Relaxed structures from a DFT study of gaseous Sb(NEtMe)2(OH); name: bis(ethylmethylamido)(hydroxo)antimony

They can include metastable forms and fragments. An ion may have rearranged or come apart. Learned potentials proposed many of the starting structures.

The neutral form of Sb(NEtMe)2(OH) (6 C, 17 H, 2 N, 1 O and 1 Sb atoms, singlet), relaxed in ωB97X-D3(BJ):
27
pbc="F F F"
Sb -0.022 1.674 0.858
C 1.652 -2.267 0.552
C 1.668 -0.747 0.386
N 0.876 -0.059 1.402
C 1.509 -0.031 2.713
H 2.231 -2.75 -0.252
H 2.094 -2.578 1.511
H 0.62 -2.648 0.514
H 2.72 -0.39 0.393
H 1.253 -0.494 -0.603
H 2.541 0.377 2.686
H 1.567 -1.044 3.149
H 0.915 0.582 3.408
C -0.988 1.125 -3.151
C -1.403 1.664 -1.782
N -0.972 0.826 -0.674
C -1.677 -0.432 -0.53
H -1.436 0.139 -3.35
H 0.107 1.018 -3.208
H -1.314 1.806 -3.954
H -2.504 1.799 -1.756
H -0.969 2.671 -1.648
H -1.475 -1.117 -1.373
H -2.774 -0.284 -0.47
H -1.344 -0.942 0.387
O -1.33 1.515 2.315
H -1.544 0.587 2.478

The cation of Sb(NEtMe)2(OH) (6 C, 17 H, 2 N, 1 O and 1 Sb atoms, charge +1, doublet), relaxed in ωB97X-D3(BJ):
27
pbc="F F F"
Sb -0.477 1.568 0.941
C 2.44 -0.919 0.054
C 2.041 0.06 1.154
N 0.613 0.043 1.483
C 0.085 -1.189 2.05
H 3.513 -0.824 -0.171
H 2.258 -1.962 0.353
H 1.88 -0.726 -0.876
H 2.612 -0.154 2.075
H 2.316 1.089 0.858
H 0.724 -1.511 2.889
H 0.053 -2.011 1.312
H -0.927 -1.023 2.442
C 0.178 1.602 -2.276
C -0.839 0.491 -2.076
N -1.366 0.406 -0.731
C -2.276 -0.678 -0.469
H 1.08 1.449 -1.662
H -0.249 2.591 -2.049
H 0.503 1.617 -3.326
H -0.416 -0.499 -2.335
H -1.707 0.621 -2.751
H -1.709 -1.629 -0.472
H -3.029 -0.741 -1.272
H -2.759 -0.545 0.506
O -2.024 1.066 1.984
H -2.515 1.805 2.366

The anion of Sb(NEtMe)2(OH) (6 C, 17 H, 2 N, 1 O and 1 Sb atoms, charge -1, doublet), relaxed in ωB97X-D3(BJ):
27
pbc="F F F"
Sb -0.182 1.285 0.79
C 0.867 -1.397 3.398
C -0.164 -1.438 2.262
N 0.201 -0.712 1.067
C 1.298 -1.292 0.332
H 0.513 -1.981 4.267
H 1.839 -1.817 3.087
H 1.01 -0.354 3.716
H -0.35 -2.501 1.982
H -1.108 -1.026 2.645
H 1.091 -2.358 0.092
H 2.27 -1.267 0.873
H 1.429 -0.755 -0.619
C 0.222 1.796 -3.51
C -0.509 1.903 -2.163
N -0.373 0.742 -1.327
C -1.222 -0.348 -1.727
H -0.166 0.955 -4.109
H 1.297 1.62 -3.342
H 0.105 2.718 -4.109
H -1.582 2.148 -2.367
H -0.1 2.779 -1.618
H -0.91 -0.822 -2.685
H -2.288 -0.04 -1.861
H -1.198 -1.131 -0.951
O -0.716 1.256 2.894
H -1.274 2.037 2.983

The neutral form of Sb(NEtMe)(OH) (3 C, 9 H, 1 N, 1 O and 1 Sb atoms, doublet), relaxed in ωB97X-D3(BJ):
15
pbc="F F F"
Sb -1.65 -1.218 1.317
C 1.169 1.16 0.058
C 0.844 -0.316 -0.168
N -0.58 -0.601 -0.245
C -1.252 -0.191 -1.46
H 2.26 1.316 0.093
H 0.739 1.496 1.014
H 0.768 1.794 -0.748
H 1.322 -0.672 -1.102
H 1.272 -0.907 0.656
H -2.31 -0.5 -1.437
H -0.788 -0.661 -2.348
H -1.236 0.905 -1.611
O -0.384 -0.484 2.645
H -0.174 -1.122 3.336

The cation of Sb(NEtMe)(OH) (3 C, 9 H, 1 N, 1 O and 1 Sb atoms, charge +1, singlet), relaxed in ωB97X-D3(BJ):
15
pbc="F F F"
Sb 0.225 -0.965 1.631
C -2.168 0.068 0.037
C -0.897 0.448 -0.702
N 0.33 0.002 -0.025
C 1.572 0.356 -0.718
H -2.283 -1.027 0.131
H -2.22 0.528 1.04
H -3.044 0.429 -0.52
H -0.833 1.543 -0.821
H -0.896 0.014 -1.716
H 1.567 -0.092 -1.723
H 2.444 -0.006 -0.163
H 1.632 1.451 -0.818
O 2.118 -1.139 1.795
H 2.453 -1.61 2.573

The anion of Sb(NEtMe)(OH) (3 C, 9 H, 1 N, 1 O and 1 Sb atoms, charge -1, singlet), relaxed in ωB97X-D3(BJ):
15
pbc="F F F"
Sb -0.177 -2.215 1.032
C -0.647 1.418 0.497
C -1.181 0.28 -0.385
N -0.301 -0.865 -0.532
C 0.889 -0.567 -1.297
H -0.389 1.025 1.493
H 0.264 1.87 0.07
H -1.401 2.22 0.604
H -1.422 0.69 -1.394
H -2.129 -0.081 0.047
H 0.628 -0.094 -2.271
H 1.435 -1.501 -1.505
H 1.604 0.119 -0.79
O 0.954 -1.053 2.319
H 1.873 -1.245 2.111
